First-principles data

rhombohedral Sr$_{2}$RhP (R3m) by r2SCAN+rVV10 => Sr-4d N(E$_{F}$) per eV per Sr atom 0.49, Rh-4d N(E$_{F}$) per eV per Rh atom 0.94, P-3p N(E$_{F}$) per eV per P atom 0.69
rhombohedral W$_{2}$Mn$_{3}$Co (R$\bar{3}$m) by r2SCAN (remark: metallic, and in good metals electrons carry most of the heat) => B/G ratio 1.42, compressional wave velocity 5.52 km/s, transverse sound velocity 3.33 km/s, average elastic wave velocity v$_{m}$ 3.68 km/s, characteristic Debye temperature Θ 469 K, κ$_{L}$,min 1.2 W m-1 K-1
tetragonal YAuIn$_{2}$ (I4/mmm) by r2SCAN => Fermi-level density of states 0.33 per eV per atom
cubic Ba$_{6}$AmO$_{8}$ (Fm$\bar{3}$m) by r2SCAN => magnetic moment per atom 0.33 μB/atom